Simulation summary

Task: estimate the LAK result for VNbO4 in Cmmm (remark: doubtful: it includes the strain energy of another functional's geometry).
Answer: formation energy -2.79 eV/atom

Task: estimate the DFT-LDA result for HfTiPd6 in P4/mmm (remark: doubtful: the average over energy may be far from the value at the Fermi level itself, and can even change the other way).
Answer: density of states within about 0.4 eV of the Fermi level 0.699 states/eV per atom

Task: estimate the rVV10 result for C4H12CdI2N4Se4 in Fdd2.
Answer: density 3.027 g/cm³, mean distance to the nearest neighbour 1.354 Å, lattice constant a 13.51 Å, lattice constant b 30.99 Å, lattice constant c 8.370 Å and mean distance from the Se site to its first shell of neighbours 1.844 Å

Q: What does BEEF-vdW give for Pb2Cd2SSe3 in Cm (at 3 GPa) (remark: doubtful)?
A: The mean electron effective mass is 0.21 m_e.

Q: What does GGA-PBEsol give for NbIrSi in Imma (on the lattice of NbNiSi)?
A: The density of states within about 0.2 eV of the Fermi level is 0.579 states/eV per atom.

Q: What does GGA-PBEsol give for Zr2SiC in P63/mmc, #194?
A: The elastic constant C33 is 287.0 GPa, the elastic constant C44 is 123.4 GPa, the Poisson's ratio (Hill average) is 0.239, the longitudinal speed of sound in a polycrystal is 7.149 km/s, the transverse speed of sound in a polycrystal is 4.184 km/s and the elastic Debye temperature is 550.5 K.

Q: What does GGA-PBEsol give for Sr3PbHf2O9 in P-3m1, #164?
A: The extinction coefficient at 193 nm is 1.658.

Q: What does r²SCAN give for MgZn5S5Se in P3m1?
A: The formation energy is -1.06 eV/atom.

Task: estimate the GGA-PBEsol result for tetragonal Heusler MnRh2Sb.
Answer: calculated band gap 0.00 eV

Task: estimate the HSE result for Zn2SnSiAs4 in I-42m (remark: doubtful: it includes the strain energy of another functional's geometry).
Answer: formation energy -0.26 eV/atom

Task: estimate the rVV10 result for C10H12N2 in P21/c, #14.
Answer: mean electron effective mass 1.45 m_e

Task: estimate the vdW-DF3-opt1 result for L12-ordered Au3Cu (remark: doubtful).
Answer: density of states within about 0.2 eV of the Fermi level 0.332 states/eV per atom

Task: estimate the HSE result for Cd3Pb2Se5 in Imm2 (on the lattice of Cd3Hg2Se5).
Answer: mean distance to the nearest neighbour 2.637 Å and mean distance from the Pb site to its 4 nearest neighbours 2.884 Å

Q: What does AM05 give for Cd2BO3F in R-3c, #167?
A: The calculated smallest direct gap is 3.036 eV.

Q: What does mBEEF give for LiZrPdTl in P-43m, #215?
A: The formation energy is -0.48 eV/atom.

Task: estimate the HSE result for CoMoAs2 in P63/mmc, #194.
Answer: formation energy -0.24 eV/atom

Task: estimate the HSE06+D3(BJ) result for Bi3Se3O2 in I4/mmm, #139.
Answer: calculated band gap 0.89 eV

Task: estimate the r²SCAN result for IrPtNi3Al5 in P4mm, #99.
Answer: calculated band gap 0.00 eV

Task: estimate the GGA-PBEsol result for SnGe2SiO8 in P-4.
Answer: formation energy -1.83 eV/atom

Task: estimate the WC result for SrCaAl2O5 in Cm, #8 (remark: doubtful).
Answer: hole mass (harmonic mean over directions) 1.355 m_e

Task: estimate the r²SCAN+rVV10 result for HfTa4W5 in P4/mmm, #123 (+3.6% [100]/[001] shear strain).
Answer: density of states within about 0.2 eV of the Fermi level 0.881 states/eV per atom

Q: What does optPBE-vdW give for ZnN6 in C2, #5 (-3% biaxial strain parallel to (001))?
A: The hole mass (harmonic mean over directions) is 1.732 m_e.

Task: estimate the GGA-PBEsol result for Au7In2Ga2 in C2/m, #12 (-1.5% biaxial strain in (001), no Poisson relaxation).
Answer: calculated band gap 0.00 eV

Task: estimate the GGA-PBEsol result for CrPt2Zn in P4/mmm, #123.
Answer: formation energy -0.40 eV/atom